## Al–O bond cleavage in Al(OH)F(H2O)-OAl(OH)2(H2O) (a cluster model of Al2O3) by HF2⁻ in aqueous solution, pathway with the entering group first bound to the metal, at 1 M etchant with 3 more explicit waters
ωB97M-V/SMD//B3LYP-D4 results
remark: this method missed its lab check; includes the metal's uptake of water; the metal may hold too few waters; forms with a further bridge, which can be much lower, were left out
electronic energy of the product complex relative to the separated reactants: -170.2 kJ/mol

## aqueous cleavage of the B-O bond of B(OH)2-OPO(OH)2 (a cluster model of borophosphosilicate glass) by H3PO4, microsolvated by 3 extra waters, 1 mol/L etchant, associative route
ωB97M-V/SMD//B3LYP-D4 results
remark: this method missed its lab check
electronic energy of the product complex relative to the separated reactants: -69.2 kJ/mol

## aqueous cleavage of the Si-Sb bond of SiF3-SbH2 (a cluster model of antimony-doped silicon) by water, pure water, 3 explicit water molecules added, via the associative pathway
ωB97M-V/SMD//B3LYP-D4 results
remark: this method missed its lab check
electronic energy of the product complex relative to the separated reactants: -96.1 kJ/mol

## Si–Ge bond cleavage in SiH2(GeH3)-GeH3 (a cluster model of SiGe) by OH⁻ in aqueous solution, no added explicit waters, c(etchant) = 1 mol dm⁻³, via an associative pathway
ωB97M-V/SMD//B3LYP-D4 results
remark: this method missed its lab check; with so few waters the separated reactants lie too high, so the etchant seems too reactive
electronic energy of the product complex relative to the separated reactants: -104.0 kJ/mol

## Si-H cleavage by OH⁻(aq) in Si(SiH3)3-H (cluster model for Si), microsolvated by 2 extra waters, 1 mol/L etchant, associative route
ωB97M-V/SMD//B3LYP-D4 results
remark: this method missed its lab check
electronic energy of the product complex relative to the separated reactants: -85.0 kJ/mol

## Si–C bond cleavage in the SiC or SiCO cluster model SiF3-C(SiH3)3 by F⁻ in aqueous solution, microsolvated by 3 extra waters, 1 mol/L etchant, associative route
ωB97M-V/SMD//B3LYP-D4 results
remark: this method missed its lab check
electronic energy of the product complex relative to the separated reactants: -173.3 kJ/mol

## the aqueous cleavage of the W-O bond of WO2(OH)-OWO2OH (a cluster model of WO3) by H3PO4, 1 further explicit water, etchant at 1 mol/L, a path on which the metal first binds the new group
ωB97M-V/SMD//B3LYP-D4 results
remark: this method missed its lab check; includes the metal's uptake of water; the metal may hold too few waters; forms with a further bridge, which can be much lower, were left out
electronic energy of the product complex relative to the separated reactants: -68.5 kJ/mol

## the aqueous cleavage of the Si-F bond of Si(OH)3-F by water, 4 further explicit waters, in pure water, associative path
ωB97M-V/SMD//B3LYP-D4 results
remark: this method missed its lab check
electronic energy of the product complex relative to the separated reactants: -27.6 kJ/mol

## HF attack on an In(OH)2(H2O)-AsH2 cluster representing InAs with In–As bond rupture in aqueous medium, 1 further explicit water, 1 mol/L etchant, metal-first pathway (the new group binds the metal first)
ωB97M-V/SMD//B3LYP-D4 results
remark: this method missed its lab check; includes the metal's uptake of water; the metal may hold too few waters
electronic energy of the product complex relative to the separated reactants: -15.7 kJ/mol

## Si–N bond cleavage in Si(CH3)(NH2)2-NHSiH3 (a cluster model of SiCN) by H2F3⁻ in aqueous solution, microsolvated by 3 extra waters, 1 mol/L etchant, associative route
ωB97M-V/SMD//B3LYP-D4 results
remark: this method missed its lab check
electronic energy of the product complex relative to the separated reactants: -156.1 kJ/mol